Crystal  Symmetry  Case  Theory  Remark  Result
niobium monoarsenide  #109  freestanding 1.18-nm-thick (001)-oriented thin film, 8 atomic layers, unlike faces with the top one Nb-terminated, with 8.3 F atoms/nm² adsorbed in an ordered layer on the top face, 300 K, current along the less conductive in-plane <100> axis  PBEsol on rescaled r2SCAN geometries  not checked against measurements  ballistic conductance per width (Fermi level shifted by -0.2 eV) 4.88 G₀/nm; ballistic conductance per width (Fermi level shifted by -0.1 eV) 4.20 G₀/nm; ballistic conductance per width (Fermi level shifted by +0.1 eV) 3.00 G₀/nm; ballistic conductance per width (Fermi level shifted by +0.2 eV) 2.05 G₀/nm
clean (0001) surface of ruthenium  -  reaction RuO4 → RuO3* + O* at a full inhibitor layer of methanesulfonic acid (bound by MeSO3H → CH3SO3* + ½ H2; 5.7 per nm²), 1.57 nm² cell  rev-vdW-DF2//r2SCAN+rVV10  not checked against measurements; includes a rearrangement of the surface; the inhibitors move aside, over an unknown barrier; the top may be a constrained point on the way into the layer  transition-state energy (relative to the separated reactants) 0.99 eV; shift of the transition-state energy by the inhibitor (inhibited less uninhibited surface, each at its best site) 5.53 eV
bare Si(100) slab with p(2×2) dimer buckling  -  Cl atom (in Cl4Ta; bonded to Ta; one of 3 alike) of reacted TaCl5 (split into Cl4Ta (on Si) and Cl (on Si)), coverage 0.85 per nm²  PBEsol ΔSCF on r2SCAN+rVV10 geometries  not checked against measurements; other products may be lower; less sure, as electrons probably drifted into a level that the hole pulls down  core-level Cl 2p3/2 binding-energy shift (relative to Cl bonded to Ta in gaseous TaCl5, the mean over its unlike such atoms) -1.92 eV
pair of bare Mo(110) and, as its reference, amorphous SiO₂ with 4.1 OH/nm²  -  initial uptake of HfCl4 after the inhibitor butanal (100 Pa; a full layer wherever it stays), precursor at 10 Pa  transition-state theory on rev-vdW-DF2//r2SCAN+rVV10 (no better than guessing on published processes)  this method missed its lab check on sticking probabilities; first steps on ideal surfaces, not a film's selectivity; one patch of a glass that a learned potential made; the limits are for a further step that takes 1 s or no time; the slab has a lower form; this approach missed its lab check on selectivity; uptake on Mo(110) may be too high  lower limit of log10 of the uptake rate on Mo(110) over that on SiO2 (150 °C) -23.9; lower limit of log10 of the uptake rate on Mo(110) over that on SiO2 (250 °C) -22.1; lower limit of log10 of the uptake rate on Mo(110) over that on SiO2 (350 °C) -20.6; upper limit of log10 of the uptake rate on Mo(110) over that on SiO2 (150 °C) -11.6; upper limit of log10 of the uptake rate on Mo(110) over that on SiO2 (250 °C) -9.8; upper limit of log10 of the uptake rate on Mo(110) over that on SiO2 (350 °C) -8.1
Sn(NMe2)4 adsorbed on amorphous HfO2 with 6.7 OH per nm²  -  coverage 0.84 per nm², intact  r2SCAN+rVV10  one small patch, and a learned potential made the glass; at best metastable, as a reacted form is lower in r2SCAN+rVV10; a bond of the surface opens  net Bader charge on the adsorbate 0.08 e; vacuum level shift on adsorption -0.24 eV
thermal ALD of CoAl on Al/Co-terminated CoAl(110) from Co(acac)3, then AlCl3, then H2  -  doses: 10 Pa for 2 s then 100 Pa for 10 s then 100 Pa for 10 s, with 5 s purges, acac: acetylacetonate  a mean-field microkinetic model on optB88-vdW//rev-vdW-DF2 (worse than guessing on published processes)  this model missed its lab check; the model has no sink for the precursor's carbon, so any that stays limits growth; no growth of CoAl, with solid Al2O3 favoured; that may be false, as this functional puts deposition too far uphill  net Al growth per cycle (100 °C) 0.00 atoms/nm²; net Co growth per cycle (100 °C) 0.00 atoms/nm²; net Al growth per cycle (200 °C) 0.00 atoms/nm²; net Co growth per cycle (200 °C) 0.00 atoms/nm²; net Al growth per cycle (300 °C) 0.00 atoms/nm²; net Co growth per cycle (300 °C) 0.00 atoms/nm²
free pair of neutral germanium and yttrium atoms  -  lowest electronic state found, relative to the separate atoms  scalar-relativistic PBE0  not checked against measurements  interaction energy (2.2 Å apart) -1.228 eV
rock-salt titanium monocarbide  -  -  r2SCAN + SOC  not checked against measurements  Fermi surface area summed over both spins 13.1 Å⁻²; mean Fermi velocity 6.94 ×10⁵ m/s; density of states at the Fermi level 0.125 states/(eV atom)
grain-boundary Ti in fcc Cu (Σ17 symmetric tilt, (410) plane, [001] axis)  -  one solute atom per 0.79 nm²  RPBE  only its sign in r2SCAN was checked against measurements  Rice-Wang change in the work of separation per solute atom (negative if embrittling) (solute at its most stable site on either fracture surface) 0.35 eV
amorphous SiO2 with 4.1 OH per nm²  -  reaction O-H* + Ru(EtCp)2 → O-Ru(EtCp)* + EtCpH (Ru(EtCp)2 = bis(ethylcyclopentadienyl)ruthenium) at a full inhibitor layer of butyl(dimethylamino)dimethylsilane (bound by SiMe2(nBu)(NMe2) + H* → SiC6H15* + C2H7N; 2.1 per nm²), less one molecule per cell,, 1.45 nm² cell  rev-vdW-DF2//r2SCAN+rVV10  not checked against measurements; one patch of a glass that a learned potential made; the slab has a lower form  reaction energy (from the separated reactants to the adsorbed products) 0.55 eV
4L-MoS₂ (AbA BcB AbA BaB)  -  sites lettered from the bottom, anions in capitals  rev-vdW-DF2  not checked against measurements  valence band maximum relative to the vacuum above -5.521 eV; conduction band minimum relative to the vacuum above -4.546 eV
Sn substituting for In, with H added, near the a-HfO₂/a-In₃GaZn₂O₈ interface  -  6.6 Å into the amorphous In3GaZn2O8 from interface 1  DFT-HSE06  one site in one model; not checked against measurements  binding energy (positive if bound) relative to interstitial H 6.3 Å into the amorphous In3GaZn2O8 (Fermi level at the VBM of amorphous In3GaZn2O8) 0.00 eV; binding energy (positive if bound) relative to interstitial H 6.3 Å into the amorphous In3GaZn2O8 (Fermi level at mid-gap of amorphous In3GaZn2O8) 0.00 eV; binding energy (positive if bound) relative to interstitial H 6.3 Å into the amorphous In3GaZn2O8 (Fermi level at the CBM of amorphous In3GaZn2O8) 0.00 eV
a Si dangling bond (backed by three Si) with added NH2 near the interface of HfO2 on Si(001)  -  0.6 Å into the Si from interface 1, the upper (001) face of Si against HfO2  DFT-r2SCAN  one site in one model; the passivant also bonds to other atoms; this method missed its lab check  N-H bond length (charge state 0) 1.014 Å; harmonic N-H stretch wavenumber (charge state 0) 3501 cm-1; anharmonic N-H stretch wavenumber (charge state 0) 3350 cm-1; harmonic N-D stretch wavenumber (charge state 0) 2558 cm-1; anharmonic N-D stretch wavenumber (charge state 0) 2477 cm-1
MoH2 adsorbed on Mo/N-terminated β-Mo2N(001)  -  -  r2SCAN+rVV10//rev-vdW-DF2  the same calculation in rev-vdW-DF2 missed its lab check  formation energy (against Mo(s) and H2(g)) 0.35 eV
one Ar atom on free-standing pristine monolayer 1H-MoS2  -  -  r2SCAN+rVV10  r2SCAN+rVV10 missed its lab check on the few such cases measured  energy relative to the free gas (at the transition state for passing through) 13.35 eV; adsorption energy (in its physisorption well, negative if bound) -0.092 eV; barrier to pass through the sheet from its physisorption well 13.44 eV
the gas-phase dissociative ionization e⁻ + TeO(OH) → Te(OH)⁺ + O + 2 e⁻  -  -  B2GP-PLYP-D3(BJ)//ωB97X-D3(BJ)  not checked against measurements  thermochemical threshold energy at 0 K 12.33 eV
gaseous [GaCl2(OiPr)]2  -  -  PBE0-D3(BJ)  -  Ga-Cl distance (centre to ligand) 2.129 Å; Ga-O distance (centre to ligand) 1.902 Å; intrinsic atomic orbital charge on the central Ga 0.92 e; Bader charge on the central Ga 1.79 e; distance between the two central atoms 2.892 Å
indium gallium zinc oxide  #10  vacancy-H pair (V_{In}–Hᵢ), Ga and Zn ordered in rows, charge -2, on the In site with 6 O at 2.15 to 2.21 Å, atom: O with 1 Zn at 1.89 Å and 2 In at 2.06 Å, 2.4 Å from the defect  r2SCAN ΔSCF  such values missed their lab check  core-level O 1s binding-energy shift (relative to the same site in the perfect crystal) -1.59 eV; core-level O 1s binding-energy shift (relative to the mean over O's sites in the perfect crystal) -1.82 eV; initial-state part of the O 1s shift (relative to the same site in the perfect crystal) -1.71 eV; final-state (screening) part of the O 1s shift (relative to the same site in the perfect crystal) 0.12 eV
an isolated pair of neutral Kr and Sb atoms  -  lowest electronic state found, positive if the Sb end is positive  scalar-relativistic r2SCAN  -  dipole moment (0.7 Å apart) -3.14 D; dipole moment (0.8 Å apart) -3.71 D; dipole moment (0.9 Å apart) -3.63 D; dipole moment (1 Å apart) -3.83 D; dipole moment (1.1 Å apart) -4.14 D; dipole moment (1.2 Å apart) -4.44 D
free pair of neutral molybdenum and ruthenium atoms  -  lowest electronic state found, head-on collision, by centre-of-mass energy  scalar-relativistic r2SCAN  not checked against measurements  distance of closest approach (at 1 eV) 1.650 Å; distance of closest approach (at 3 eV) 1.598 Å; distance of closest approach (at 10 eV) 1.484 Å; distance of closest approach (at 30 eV) 1.327 Å; distance of closest approach (at 100 eV) 1.112 Å; distance of closest approach (at 300 eV) 0.904 Å
clean (110) surface of tungsten  -  reaction [C2H3N3]* + Mo(CO)6 → [C2H3N3]Mo(CO)5* + CO at a full inhibitor layer of 1,2,4-triazole (bound by triazole → C2H3N3*; 2.7 per nm²), 1.48 nm² cell, gas at 10 Pa  transition-state theory on rev-vdW-DF2//r2SCAN+rVV10  not checked against measurements; with estimated vibrations  Arrhenius activation energy of desorption of the gaseous product (250 °C) 1.70 eV; log10 of the rate constant of desorption of the gaseous product in s⁻¹ (250 °C) 1.6; log10 of the reaction probability per collision (250 °C) -2.6
Si-O bond-breaking reaction between the SiON model cluster SiF₃-OSi(NH₂)₃ and water in aqueous solution  -  3 further explicit waters, in pure water, associative path  PBE0-D3(BJ)/SMD//B3LYP-D4  this method missed its lab check; the change with temperature is unreliable; a lower path may exist  log10 of the Eyring rate per bond in s⁻¹ (80 °C, in pure water) 4.8; log10 of the Eyring rate per bond in s⁻¹ (160 °C, in pure water) 6.2
aqueous conversion of [Hf(C2H2O3)(OH)2(H2O)3] (pentagonal bipyramidal, singlet, ligand bound by 1 alcohol O and 1 carboxyl O) to [Hf(C2H2O3)(OH)2(H2O)2] (octahedral, singlet, ligand bound by 1 alcohol O and 1 carboxyl O)  -  balanced by liquid water; ligand, in any protonation state: glycolate  PBE0-D3(BJ)/SMD//B3LYP-D4 with no outer waters  not checked against measurements  standard Gibbs energy change at 25 °C -16.1 kJ/mol
amorphous Ga-Zn oxide (Ga:Zn = 5:1)  -  Zn atom (bonded to 4 O; 3.59 Å from the defect) at an O vacancy (charge +2; the missing O was bonded to 3 Ga; nearest metals Ga at 2.3 Å, Ga at 2.3 Å, Ga at 2.6 Å, Ga at 2.8 Å and Ga at 3.5 Å)  HSE06 on r2SCAN geometries  such values missed their lab check; a learned potential made the glass; the sign means little, as η is near 1  quadrupole coupling C_Q of ⁶⁷Zn 36.9 MHz
4H-carborundum  -  As-N pair (As_{Si}–Nᵢ), 4H polytype, charge 0, on the Si site with 4 C at 1.89 to 1.90 Å  DFT-r2SCAN  -  Bader charge of C (one atom 1.1 Å from the defect's centre) -1.18 e; Bader charge of C (one atom 2.1 Å from the defect's centre) -2.22 e; Bader charge of Si (one atom 2.3 Å from the defect's centre, the lower in value of 2 sorts there) 2.74 e; Bader charge of Si (one atom 2.3 Å from the defect's centre, the higher in value of 2 sorts there) 2.80 e; Bader charge of Si (one atom 2.5 Å from the defect's centre) 2.81 e; Bader charge of C (one atom 2.6 Å from the defect's centre) -2.26 e
amorphous In-Ga oxide (In:Ga = 3:1)  -  O atom (bonded to 3 In; 2.81 Å from the defect) at interstitial H (charge +1; as a hydroxyl; nearest metals In at 2.5 Å, In at 2.7 Å, In at 2.7 Å, In at 2.9 Å and In at 3.0 Å)  DFT-r2SCAN  such values missed their lab check; a learned potential made the glass; includes a lasting rearrangement of the glass; the sign means little, as η is near 1  quadrupole coupling C_Q of ¹⁷O -4.06 MHz; field-gradient asymmetry η 0.98
hydrogenated amorphous silicon carbonitride (SiCN:H) with 39% H (modelled as Si36N22C28H54)  -  one Ar atom, at one cell's bottleneck, in a ring of 13 Si, 10 C and 3 N atoms, centred 1.73 Å from the nearest atom of the undisturbed glass, closest contact Ar to H 2.40 Å  PBE0-D3(BJ) on r2SCAN+rVV10 geometries  not checked against measurements; the glass is a bond-switching model; the top is approximate, as no saddle converged  barrier to permeation (highest point of the easiest path through the glass, relative to the free gas) 0.62 eV; barrier to diffusion (highest point of the easiest path through the glass, relative to the lowest site) 0.83 eV
decomposition of the AlF adsorbate to Al and F adatoms on rhodium (111)  -  -  r2SCAN+rVV10//rev-vdW-DF2  the same calculation in rev-vdW-DF2 missed its lab check; the slab's lower magnetic state isn't used  activation barrier from the adsorbed reactant 2.29 eV; energy of the transition state relative to the gas-phase reactant -1.41 eV
the gas-phase reaction SnH3Ph → SnH2 + C6H6  -  -  ωB97M(2)//PBE0-D3(BJ)  not checked against measurements  reaction enthalpy at 298 K 60.8 kJ/mol
hafnon (hafnium orthosilicate)  -  vacancy-H pair (V_{O}–Hᵢ), charge -2, spin 1/2, about C1 symmetry, nucleus: Si with 3 O at 1.70 to 1.72 Å, 2.7 Å from the atom with the most spin  r2SCAN on HSE06 geometries  -  net spin on the atom (in its Voronoi cell) 0.087 electrons
bare Mo(110) surface versus an amorphous Si₃N₄ surface with 4.3 NH₂ per nm² and 4.3 NH per nm²  -  initial uptake of MoCl5 after the inhibitor trimethoxy(phenyl)silane (100 Pa; a layer with a one-molecule gap in each cell wherever it stays), precursor at 10 Pa  transition-state theory on optB88-vdW//r2SCAN+rVV10 (no better than guessing on published processes)  r2SCAN+rVV10 missed its lab check on sticking probabilities; first steps on ideal surfaces, not a film's selectivity; one patch of a glass that a learned potential made; the slab has a lower form; this approach missed its lab check on selectivity; uptake on Mo(110) may be too high; uptake on Si3N4 may be too high  log10 of the uptake rate on Mo(110) over that on Si3N4 (250 °C) 0.0; log10 of the uptake rate on Mo(110) over that on Si3N4 (400 °C) 0.0; log10 of the uptake rate on Mo(110) over that on Si3N4 (550 °C) 0.4
wurtzite polymorph of ZnO  -  (0001) film at -1% biaxial strain  r2SCAN+rVV10  -  mean Bader charge of Zn 1.29 e; mean Bader charge of O -1.29 e